Calculations on an O atom (bonded to 1 In and 2 Ga; 2.63 Å from the defect) at interstitial H (charge -1; as H on metal; nearest metals Zn at 1.6 Å, Zn at 1.8 Å, Ga at 2.6 Å, Zn at 2.7 Å and In at 3.2 Å) in amorphous InGaZnO4 (a-InGaZnO4) with LAK on r2SCAN geometries (remark: such values missed their lab check; a learned potential made the glass; usually not the lowest form at this charge) yield a quadrupole coupling C_Q of ¹⁷O of 6.01 MHz.